With HSE06, we obtain for HfCoP [No. 187] (remark: without LO-TO splitting) a highest Γ-point phonon frequency of 423 cm⁻¹. Calculations on Li2SiSe3 [No. 9] with SevenNet-l3i5 (machine-learned potential) (remark: without LO-TO splitting) yield a highest Γ-point phonon frequency of 461 cm⁻¹. Calculations on Zr2S2SeTe [No. 156] with LDA (remark: without LO-TO splitting) yield a highest Γ-point phonon frequency of 324 cm⁻¹. With r2SCAN, we obtain for MgSeF [No. 12] (remark: without LO-TO splitting) a highest Γ-point phonon frequency of 436 cm⁻¹. Calculations on TiMo2 [No. 129] with PBEsol (remark: without LO-TO splitting) yield a highest Γ-point phonon frequency of 281 cm⁻¹. Calculations on Zr3N2 [No. 166] with r2SCAN (remark: without LO-TO splitting) yield a highest Γ-point phonon frequency of 481 cm⁻¹. Calculations on HgZnSeTe [No. 24] (at 8 GPa) with HSE06 (remark: without LO-TO splitting) yield a highest Γ-point phonon frequency of 258 cm⁻¹. Calculations on AlInO2 [No. 107] (uniaxial ε_[110] = +2%, ε⊥ = 0) with PBEsol (remark: without LO-TO splitting) yield a highest Γ-point phonon frequency of 602 cm⁻¹. With r2SCAN, we obtain for AuSn2Sb [R-3m] (+1% biaxial strain in the (0001) plane) (remark: without LO-TO splitting) a highest Γ-point phonon frequency of 123 cm⁻¹. With EAM (force field), we obtain for MgAgAl4 [No. 12] (+2.4% (001) biaxial strain) (remark: without LO-TO splitting) a highest Γ-point phonon frequency of 323 cm⁻¹. Calculations on NbRu3RhAl3 [No. 38] with PBEsol (remark: without LO-TO splitting) yield a highest Γ-point phonon frequency of 344 cm⁻¹. With PBEsol, we obtain for In2NP [No. 156] (at 1 GPa) (remark: without LO-TO splitting) a highest Γ-point phonon frequency of 529 cm⁻¹. Calculations on TaPd2Al [No. 123] (+2% biaxial (001) strain at constant perpendicular cell length) with PET-OMat-S (machine-learned potential) (remark: without LO-TO splitting) yield a highest Γ-point phonon frequency of 257 cm⁻¹. Calculations on Ag2TlBSe4 [No. 82] with PBEsol (remark: without LO-TO splitting) yield a highest Γ-point phonon frequency of 531 cm⁻¹. With HSE06, we obtain for Cd3TeS2 [No. 5] (remark: doubtful; without LO-TO splitting) a highest Γ-point phonon frequency of 300 cm⁻¹. With r2SCAN, we obtain for In3Al2N4Sb [No. 44] (remark: without LO-TO splitting) a highest Γ-point phonon frequency of 687 cm⁻¹. With HSE06, we obtain for In5Al3P8 [No. 8] (fixed In5Al3As8 cell) (remark: without LO-TO splitting) a highest Γ-point phonon frequency of 383 cm⁻¹. With PET-OMAD-S (machine-learned potential), we obtain for In2AlPAs2 [Cm] (remark: without LO-TO splitting) a highest Γ-point phonon frequency of 405 cm⁻¹. With HSE12, we obtain for Ag2CdSiSSe3 [No. 8] (+2% (001) biaxial strain) (remark: without LO-TO splitting) a highest Γ-point phonon frequency of 479 cm⁻¹. With SevenNet-l3i5 (machine-learned potential), we obtain for MgSc2GeO6 [P-3m1] (+0.8% biaxial strain in the (0001) plane) (remark: without LO-TO splitting) a highest Γ-point phonon frequency of 753 cm⁻¹. Calculations on BAl2As2Sb [Pm] with MACE-MPA-0 (machine-learned potential) (remark: without LO-TO splitting) yield a highest Γ-point phonon frequency of 427 cm⁻¹. With MACE-MPA-0 (machine-learned potential), we obtain for HfZrCo2Zn [No. 44] (uniaxial ε_[010] = +2.25%, ε⊥ = 0) (remark: without LO-TO splitting) a highest Γ-point phonon frequency of 234 cm⁻¹. Calculations on In4NAs3 [Amm2] with HSEsol (remark: without LO-TO splitting) yield a highest Γ-point phonon frequency of 461 cm⁻¹. With HSEsol+SOC, we obtain for Sc3Zn2Ga [P-3m1] (remark: without LO-TO splitting) a highest Γ-point phonon frequency of 243 cm⁻¹.